With r2SCAN + spin-orbit coupling, we obtain for electrons as charge carriers in triclinic SnAu₂BaSeS₃ (space group P1, #1) (remark: The undoped crystal's own electrons and holes change the coefficient by 10 μV/K or more up to 10¹⁸ per cm³ at 900 K, and the second set's often at heavier doping and lower temperature too. Those values hang on the gap, and on giving electrons and holes the same relaxation time. r2SCAN usually makes a gap too narrow. HSE06 gives these bands a gap of 1.42 eV) a maximum power factor divided by relaxation time at room temperature of 5.8 ×10¹⁰ W/(m K² s), a maximum power factor divided by relaxation time at 600 K of 11 ×10¹⁰ W/(m K² s) and a maximum power factor divided by relaxation time at 900 K of 16 ×10¹⁰ W/(m K² s). With r2SCAN + spin-orbit coupling, we obtain for electrons in AgNbO(SeO3)2 (space group Cmcm) a maximum power factor divided by relaxation time at room temperature of 15 ×10¹⁰ W/(m K² s), a maximum power factor divided by relaxation time at 600 K of 30 ×10¹⁰ W/(m K² s) and a maximum power factor divided by relaxation time at 900 K of 45 ×10¹⁰ W/(m K² s). With HSE06 + spin-orbit coupling, we obtain for electrons as charge carriers in tetragonal Li₂TeO₄ (space group P4₁22, #91) a maximum power factor divided by relaxation time at room temperature of 3.2 ×10¹⁰ W/(m K² s), a maximum power factor divided by relaxation time at 600 K of 8.4 ×10¹⁰ W/(m K² s) and a maximum power factor divided by relaxation time at 900 K of 15 ×10¹⁰ W/(m K² s). Calculations on hole-type charge carriers in monoclinic Bi₂Te₂O₇ (space group C2/m, #12) with HSE06 + spin-orbit coupling yield a maximum power factor divided by relaxation time at room temperature of 14 ×10¹⁰ W/(m K² s), a maximum power factor divided by relaxation time at 600 K of 24 ×10¹⁰ W/(m K² s) and a maximum power factor divided by relaxation time at 900 K of 30 ×10¹⁰ W/(m K² s). With r2SCAN + spin-orbit coupling, we obtain for holes in MgF2 (space group Pa-3) (remark: The holes are so heavy that they may hop rather than move in bands, which the calculation assumes) a maximum power factor divided by relaxation time at room temperature of 21 ×10¹⁰ W/(m K² s), a maximum power factor divided by relaxation time at 600 K of 30 ×10¹⁰ W/(m K² s) and a maximum power factor divided by relaxation time at 900 K of 30 ×10¹⁰ W/(m K² s). With HSE06 + spin-orbit coupling, we obtain for electrons as charge carriers in NASICON-type Li₃In₂P₃O₁₂ (space group R-3, #148) a maximum power factor divided by relaxation time at room temperature of 3.1 ×10¹⁰ W/(m K² s), a maximum power factor divided by relaxation time at 600 K of 8.5 ×10¹⁰ W/(m K² s) and a maximum power factor divided by relaxation time at 900 K of 15 ×10¹⁰ W/(m K² s). Calculations on electrons as charge carriers in monoclinic CuLaS₂ (space group P2₁/c, #14) with HSE06 + spin-orbit coupling yield a (PF/τ)_max (300 K, abs(S) ≥ 100 μV/K) of 3.7 ×10¹⁰ W/(m K² s) and a (PF/τ)_max (600 K, abs(S) ≥ 100 μV/K) of 19 ×10¹⁰ W/(m K² s). With HSE06 + spin-orbit coupling, we obtain for hole-type charge carriers in orthorhombic CaBiO₄CF (space group Pcca, #54) (remark: The holes are so heavy that they may hop rather than move in bands, which the calculation assumes) a maximum power factor divided by relaxation time at room temperature of 12 ×10¹⁰ W/(m K² s), a maximum power factor divided by relaxation time at 600 K of 9.5 ×10¹⁰ W/(m K² s) and a maximum power factor divided by relaxation time at 900 K of 7.1 ×10¹⁰ W/(m K² s). Calculations on electrons as charge carriers in orthorhombic Cu₂SrSiSe₄ (space group I222, #23) with r2SCAN + spin-orbit coupling (remark: The undoped crystal's own electrons and holes change the coefficient by 10 μV/K or more up to 10¹⁸ per cm³ at 900 K, and the second set's often at heavier doping and lower temperature too. Those values hang on the gap, and on giving electrons and holes the same relaxation time. r2SCAN usually makes a gap too narrow. HSE06 gives these bands a gap of 1.31 eV) yield a maximum power factor divided by relaxation time at room temperature of 3.3 ×10¹⁰ W/(m K² s), a maximum power factor divided by relaxation time at 600 K of 18 ×10¹⁰ W/(m K² s) and a maximum power factor divided by relaxation time at 900 K of 35 ×10¹⁰ W/(m K² s). With r2SCAN + spin-orbit coupling, we obtain for electrons as charge carriers in orthorhombic CuYCaS₃ (space group Cmcm, #63) a maximum power factor divided by relaxation time at room temperature of 4.8 ×10¹⁰ W/(m K² s), a maximum power factor divided by relaxation time at 600 K of 13 ×10¹⁰ W/(m K² s) and a maximum power factor divided by relaxation time at 900 K of 23 ×10¹⁰ W/(m K² s). With r2SCAN + spin-orbit coupling, we obtain for holes in AuBS2 (space group C2/c) a maximum power factor divided by relaxation time at room temperature of 8.1 ×10¹⁰ W/(m K² s), a maximum power factor divided by relaxation time at 600 K of 21 ×10¹⁰ W/(m K² s) and a maximum power factor divided by relaxation time at 900 K of 33 ×10¹⁰ W/(m K² s). With r2SCAN + spin-orbit coupling, we obtain for holes in ZrSe2 (space group P63mc) (remark: The undoped crystal's own electrons and holes change the coefficient by 10 μV/K or more up to 10¹⁸ per cm³ at 600 K and up to 10¹⁹ at 900 K, and the second set's often at heavier doping and lower temperature too. Those values hang on the gap, and on giving electrons and holes the same relaxation time. r2SCAN usually makes a gap too narrow. HSE06 gives these bands a gap of 0.92 eV) a maximum power factor divided by relaxation time at room temperature of 8.3 ×10¹⁰ W/(m K² s), a maximum power factor divided by relaxation time at 600 K of 22 ×10¹⁰ W/(m K² s) and a maximum power factor divided by relaxation time at 900 K of 36 ×10¹⁰ W/(m K² s). Calculations on electrons in Ca2PN3 (space group Cmce) with r2SCAN + spin-orbit coupling yield a maximum power factor divided by relaxation time at room temperature of 9.3 ×10¹⁰ W/(m K² s), a maximum power factor divided by relaxation time at 600 K of 29 ×10¹⁰ W/(m K² s) and a maximum power factor divided by relaxation time at 900 K of 49 ×10¹⁰ W/(m K² s). With HSE06 + spin-orbit coupling, we obtain for hole-type charge carriers in α-CrCdO₄ a (PF/τ)_max (300 K, abs(S) ≥ 100 μV/K) of 4.7 ×10¹⁰ W/(m K² s). Calculations on electrons as charge carriers in tetragonal In₂Ba₃O₅Te (space group P4/mmm, #123) with r2SCAN + spin-orbit coupling (remark: The undoped crystal's own electrons and holes change the coefficient by 10 μV/K or more up to 10¹⁹ per cm³ at 300 K, up to 10¹⁹ at 600 K and up to 10¹⁹ at 900 K, and the second set's often at heavier doping and lower temperature too. Those values hang on the gap, and on giving electrons and holes the same relaxation time. r2SCAN usually makes a gap too narrow. HSE06 gives these bands a gap of 0.42 eV) yield a maximum power factor divided by relaxation time at room temperature of 1.7 ×10¹⁰ W/(m K² s), a maximum power factor divided by relaxation time at 600 K of 4.6 ×10¹⁰ W/(m K² s) and a maximum power factor divided by relaxation time at 900 K of 8.2 ×10¹⁰ W/(m K² s). Calculations on electrons as charge carriers in rhombohedral TaAgF₆ (space group R-3, #148) with HSE06 + spin-orbit coupling (remark: The electrons are so heavy that they may hop rather than move in bands, which the calculation assumes) yield a maximum power factor divided by relaxation time at room temperature of 10 ×10¹⁰ W/(m K² s), a maximum power factor divided by relaxation time at 600 K of 9.6 ×10¹⁰ W/(m K² s) and a maximum power factor divided by relaxation time at 900 K of 7.5 ×10¹⁰ W/(m K² s). Calculations on holes in In2TeSe4 (space group I4/m) with r2SCAN + spin-orbit coupling yield a maximum power factor divided by relaxation time at room temperature of 39 ×10¹⁰ W/(m K² s), a maximum power factor divided by relaxation time at 600 K of 49 ×10¹⁰ W/(m K² s) and a maximum power factor divided by relaxation time at 900 K of 51 ×10¹⁰ W/(m K² s). Calculations on electrons in CaAgBi (space group P63mc) with HSE06 + spin-orbit coupling yield a (PF/τ)_max (600 K, abs(S) ≥ 100 μV/K) of 49 ×10¹⁰ W/(m K² s). With HSE06 + spin-orbit coupling, we obtain for electrons as charge carriers in hexagonal ZnO (space group P6₃mc, #186) a maximum power factor divided by relaxation time at room temperature of 2.0 ×10¹⁰ W/(m K² s), a maximum power factor divided by relaxation time at 600 K of 5.6 ×10¹⁰ W/(m K² s) and a maximum power factor divided by relaxation time at 900 K of 10 ×10¹⁰ W/(m K² s). Calculations on hole-type charge carriers in tetragonal CuRbO (space group I4/mmm, #139) with r2SCAN + spin-orbit coupling (remark: The undoped crystal's own electrons and holes change the coefficient by 10 μV/K or more up to 10¹⁸ per cm³ at 900 K, and the second set's often at heavier doping and lower temperature too. Those values hang on the gap, and on giving electrons and holes the same relaxation time. r2SCAN usually makes a gap too narrow; The holes are so heavy that they may hop rather than move in bands, which the calculation assumes) yield a maximum power factor divided by relaxation time at room temperature of 7.0 ×10¹⁰ W/(m K² s), a maximum power factor divided by relaxation time at 600 K of 5.9 ×10¹⁰ W/(m K² s) and a maximum power factor divided by relaxation time at 900 K of 4.9 ×10¹⁰ W/(m K² s). With r2SCAN + spin-orbit coupling, we obtain for electrons as charge carriers in monoclinic BiLa₃O₃ (space group C2/m, #12) (remark: The undoped crystal's own electrons and holes change the coefficient by 10 μV/K or more up to 10¹⁸ per cm³ at 600 K and up to 10²⁰ at 900 K, and the second set's often at heavier doping and lower temperature too. Those values, of which some even have their sign reversed, hang on the gap, and on giving electrons and holes the same relaxation time. r2SCAN usually makes a gap too narrow. HSE06 gives these bands a gap of 0.89 eV) a maximum power factor divided by relaxation time at room temperature of 12 ×10¹⁰ W/(m K² s), a maximum power factor divided by relaxation time at 600 K of 23 ×10¹⁰ W/(m K² s) and a maximum power factor divided by relaxation time at 900 K of 29 ×10¹⁰ W/(m K² s). Calculations on electrons as charge carriers in orthorhombic Sr₂PN₃ (space group Cmce, #64) with HSE06 + spin-orbit coupling yield a (PF/τ)_max (300 K, abs(S) ≥ 100 μV/K) of 7.1 ×10¹⁰ W/(m K² s). Calculations on electrons as charge carriers in rhombohedral PtPbF₆ (space group R-3m, #166) with r2SCAN + spin-orbit coupling yield a (PF/τ)_max (300 K, abs(S) ≥ 100 μV/K) of 3.3 ×10¹⁰ W/(m K² s) and a (PF/τ)_max (600 K, abs(S) ≥ 100 μV/K) of 14 ×10¹⁰ W/(m K² s). Calculations on electrons in RbAsO2 (space group Pbcm) with r2SCAN + spin-orbit coupling yield a maximum power factor divided by relaxation time at room temperature of 21 ×10¹⁰ W/(m K² s), a maximum power factor divided by relaxation time at 600 K of 35 ×10¹⁰ W/(m K² s) and a maximum power factor divided by relaxation time at 900 K of 41 ×10¹⁰ W/(m K² s). Calculations on electrons as charge carriers in orthorhombic Ta₂MgN₄ (space group Cmcm, #63) with r2SCAN + spin-orbit coupling (remark: The undoped crystal's own electrons and holes change the coefficient by 10 μV/K or more up to 10¹⁸ per cm³ at 900 K, and the second set's often at heavier doping and lower temperature too. Those values hang on the gap, and on giving electrons and holes the same relaxation time. r2SCAN usually makes a gap too narrow. HSE06 gives these bands a gap of 1.29 eV) yield a maximum power factor divided by relaxation time at room temperature of 5.2 ×10¹⁰ W/(m K² s), a maximum power factor divided by relaxation time at 600 K of 15 ×10¹⁰ W/(m K² s) and a maximum power factor divided by relaxation time at 900 K of 28 ×10¹⁰ W/(m K² s). Calculations on hole-type charge carriers in tetragonal AgSrTeF (space group P4/nmm, #129) with HSE06 + spin-orbit coupling yield a (PF/τ)_max (300 K, abs(S) ≥ 100 μV/K) of 5.4 ×10¹⁰ W/(m K² s) and a (PF/τ)_max (600 K, abs(S) ≥ 100 μV/K) of 16 ×10¹⁰ W/(m K² s). Calculations on holes in Y4Te3Se4 (space group C2/m) with r2SCAN + spin-orbit coupling yield a maximum power factor divided by relaxation time at room temperature of 16 ×10¹⁰ W/(m K² s), a maximum power factor divided by relaxation time at 600 K of 23 ×10¹⁰ W/(m K² s) and a maximum power factor divided by relaxation time at 900 K of 24 ×10¹⁰ W/(m K² s). Calculations on hole-type charge carriers in tetragonal TiSb₂ (space group I4/mcm, #140) with r2SCAN + spin-orbit coupling (remark: The undoped crystal's own electrons and holes change the coefficient by 10 μV/K or more up to 10²¹ per cm³ at 300 K, up to 10²¹ at 600 K and up to 10²¹ at 900 K, and the second set's often at heavier doping and lower temperature too. Those values, of which some even have their sign reversed, hang on the overlap, and on giving electrons and holes the same relaxation time. HSE06 gives these bands no gap) yield a maximum power factor divided by relaxation time at room temperature of 4.9 ×10¹⁰ W/(m K² s), a maximum power factor divided by relaxation time at 600 K of 13 ×10¹⁰ W/(m K² s) and a maximum power factor divided by relaxation time at 900 K of 18 ×10¹⁰ W/(m K² s). With r2SCAN + spin-orbit coupling, we obtain for electrons in CsK2Sb (space group Fm-3m) a maximum power factor divided by relaxation time at room temperature of 10 ×10¹⁰ W/(m K² s), a maximum power factor divided by relaxation time at 600 K of 28 ×10¹⁰ W/(m K² s) and a maximum power factor divided by relaxation time at 900 K of 50 ×10¹⁰ W/(m K² s). Calculations on electrons in Ag3AsS4 (space group Pmn21) with HSE06 + spin-orbit coupling yield a maximum power factor divided by relaxation time at room temperature of 1.8 ×10¹⁰ W/(m K² s), a maximum power factor divided by relaxation time at 600 K of 4.8 ×10¹⁰ W/(m K² s) and a maximum power factor divided by relaxation time at 900 K of 9.1 ×10¹⁰ W/(m K² s). Calculations on hole-type charge carriers in β-AlNaO₂ with r2SCAN + spin-orbit coupling yield a maximum power factor divided by relaxation time at room temperature of 19 ×10¹⁰ W/(m K² s), a maximum power factor divided by relaxation time at 600 K of 24 ×10¹⁰ W/(m K² s) and a maximum power factor divided by relaxation time at 900 K of 24 ×10¹⁰ W/(m K² s). Calculations on hole-type charge carriers in alpha-CdP₂ with r2SCAN + spin-orbit coupling yield a maximum power factor divided by relaxation time at room temperature of 19 ×10¹⁰ W/(m K² s), a maximum power factor divided by relaxation time at 600 K of 49 ×10¹⁰ W/(m K² s) and a maximum power factor divided by relaxation time at 900 K of 67 ×10¹⁰ W/(m K² s).